Simulation summary

glassy B46H27N27 (2.744 g/cc) by r2SCAN+rVV10 (remark: a learned potential made the glass; the glass is under strong stress) → hydrostatic pressure 30.0 GPa
amorphous C78H22 at 2.332 g/cm³ by r2SCAN+rVV10 (remark: a learned potential made the glass) → hydrostatic pressure 8.3 GPa
glassy C57H43 (2.481 g/cc) by r2SCAN+rVV10 (remark: a learned potential made the glass; the glass is under strong stress) → hydrostatic pressure 30.6 GPa
glassy C91H9 (2.276 g/cc) by r2SCAN+rVV10 (remark: a learned potential made the glass) → hydrostatic pressure 3.4 GPa
amorphous H50B20N18C12 at 1.810 g/cm³ by r2SCAN+rVV10 (remark: a learned potential made the glass; the glass is under strong stress) → hydrostatic pressure 10.6 GPa
glassy B34C66 (at.%, 2.006 g/cc) by r2SCAN+rVV10 (remark: a learned potential made the glass) → hydrostatic pressure -2.5 GPa
amorphous Si48H29N23 at 2.464 g/cm³ by r2SCAN+rVV10 (remark: a learned potential made the glass) → hydrostatic pressure 6.0 GPa